Task: estimate the r²SCAN result for an O atom (bonded to 2 In, 1 Ga and 1 Zn; 3.26 Å from the defect) at an O vacancy (charge +2; the missing O was bonded to 1 In, 1 Ga and 1 Zn; nearest metals Zn at 2.3 Å, In at 2.6 Å, Ga at 2.7 Å, Zn at 3.2 Å and In at 3.4 Å) in amorphous form of InGaZnO$_4$ (remark: not checked against measurements; a learned potential made the glass; without the cell's charged background, about 0.2 eV higher per unit of positive charge; with the core hole its sign may differ).
Answer: initial-state O 1s binding-energy shift (relative to its element's mean in the defect-free film) 0.15 eV and initial-state O 1s binding-energy shift (relative to the same atom without the defect) -0.04 eV